Computed values

1. BaZr(BO3)2 (R-3c, rhombohedral): MPB, on r2SCAN with the gap of HSE06 shortest wavelength at which a waveguide's dispersion is anomalous 610 nm
2. Bi3MoO7 (C2, monoclinic): MPB, on r2SCAN with the gap of HSE06 shortest wavelength at which a waveguide's dispersion is anomalous 1067 nm
3. weberite-type Y3TaO7 (C2221, orthorhombic), gap: G0W0: MPB, on r2SCAN with the gap of G0W0 from r2SCAN shortest wavelength at which a waveguide's dispersion is anomalous 543 nm
4. La3YO6 (R-3, rhombohedral): MPB, on r2SCAN with the gap of HSE06 shortest wavelength at which a waveguide's dispersion is anomalous 601 nm
5. NaNbO2 (P63/mmc): MPB, on r2SCAN with the gap of HSE06 shortest wavelength at which a waveguide's dispersion is anomalous 789 nm
6. zinc-blende AlAs (F-43m, cubic): MPB, on r2SCAN with the gap of HSE06 shortest wavelength at which a waveguide's dispersion is anomalous 660 nm
7. Ti2Si2O7 (C2/m, monoclinic): MPB, on r2SCAN with the gap of HSE06 shortest wavelength at which a waveguide's dispersion is anomalous 753 nm
8. SrBiO3 (P21/c): MPB, on r2SCAN with the gap of HSE06 shortest wavelength at which a waveguide's dispersion is anomalous 1151 nm
9. Ba3Nb2O8 (R-3, rhombohedral): MPB, on r2SCAN with the gap of HSE06 shortest wavelength at which a waveguide's dispersion is anomalous 604 nm
10. In5As3S3 (Cm, monoclinic): MPB, on r2SCAN+rVV10 with the gap of HSE06 shortest wavelength at which a waveguide's dispersion is anomalous 1056 nm
11. MgB9N (R-3m): MPB, on r2SCAN with the gap of HSE06 shortest wavelength at which a waveguide's dispersion is anomalous 609 nm
12. Ba3SiO5 (I4/mcm): MPB, on r2SCAN with the gap of HSE06 shortest wavelength at which a waveguide's dispersion is anomalous 598 nm
13. Ba2CdS3 (Pnma, orthorhombic), gap: G0W0: MPB, on r2SCAN+rVV10 with the gap of G0W0 from r2SCAN shortest wavelength at which a waveguide's dispersion is anomalous 689 nm
14. wolframite-type ScTaO4: MPB, on r2SCAN with the gap of HSE06 shortest wavelength at which a waveguide's dispersion is anomalous 563 nm
15. Ca3Bi2Te6 (R-3m, rhombohedral): MPB, on r2SCAN with the gap of HSE06 shortest wavelength at which a waveguide's dispersion is anomalous 913 nm
16. Ca10InNb5O24 (P1, triclinic): MPB, on r2SCAN with the gap of HSE06 shortest wavelength at which a waveguide's dispersion is anomalous 628 nm